Computed values

DFT-r2SCAN run on cubic perovskite AuBr₃Cs finished: formation energy = -1.0 eV per atom
r²SCAN+rVV10 run on AcRbSe₄Si [P2₁, no. 4] finished: volume = 31 Å³ per atom